tetragonal H4NBr (+1.5% strain along [100], no Poisson relaxation) was studied in HSE06+D3, where its theoretical electronic band gap equals 5.59 eV.
sodium cyanide phase III was studied in DFT-PBEsol, where its ε(0) equals 6.3. In the lab, NaCN (Fm-3m) shows a static permittivity of 7.55.
ordered InSe0.75S0.25 (R3m, no. 160) was studied in HSE06+D3(BJ), where its bulk modulus K equals 33 GPa.
Zr3Ga (Pm-3m, no. 221) (using the Zr3Sn cell parameters) was studied in DFT-PBEsol (remark: doubtful: two programs disagree under PBEsol), where its electron-phonon interaction constant lambda equals 0.456.
NbOsBi (F-43m) (on the lattice of NbOsSb) was studied in DFT-HSE06, where its theoretical electronic band gap equals 0.99 eV.
Al5GaSn (P4/mmm) was studied in DFT-HSE06 (remark: without LO-TO splitting), where its highest Γ-point phonon frequency equals 267 cm⁻¹.
BeCu2SnS4 (I-42m, no. 121) was studied in DFT-HSE06, where its theoretical lowest direct bandgap equals 1.342 eV.
NbRu3Co2 (P-6m2, no. 187) was studied in DFT (LDA), where its density of electronic states g(E) within roughly 0.2 eV on either side of the Fermi level equals 1.276 states/eV per atom, its spin polarization ratio near the Fermi energy equals 9.43 % and its maximum local spin moment equals 0.991 μ_B.
Within MACE-MPA-0 (machine-learned potential), TaFeIrZn (F-43m, no. 216) is found to have a modulus of rigidity (Hill average) of 70.00 GPa, a VRH Young's modulus of 190.1 GPa, an elastic constant C11 of 265.3 GPa, an elastic constant C12 of 201.6 GPa, an elastic constant C44 of 117.7 GPa and a Poisson's ratio (Voigt–Reuss–Hill average) of 0.358.
Within optPBE-vdW, ordered Si2.5Ge1.5C (R3m, no. 160) (external pressure of 4 GPa) is found to have an average volume per atom of 16.4 Å^3/atom.
Within DFT-r2SCAN, Na3YP2O8 (C2/m, no. 12) is found to have an average distance from the Y site to its 6 nearest neighbors of 2.270 angstrom.
Within DFT-HSE06, Pb3Si5 (I-42m, no. 121) is found to have a bulk modulus K of 60 GPa.
VNb4 (C2/m) was studied in DFT-PBEsol, where its bulk modulus K equals 183 GPa.
Within DFT-PBEsol, Nb2Co2GaSb (I-42d, no. 122) (remark: doubtful) is found to have an effective mass of electrons of 0.27 m_0.
Within DFT (LDA), BaSrMg4In2Ga2 (Amm2) is found to have an average volume per atom of 25.2 Å^3/atom.
Within PBEsol+D3, In2Ga2Te3Se3 (Cm, no. 8) (remark: doubtful: it includes the strain energy of another functional's geometry) is found to have a formation energy from the elements of -0.37 eV atom⁻¹.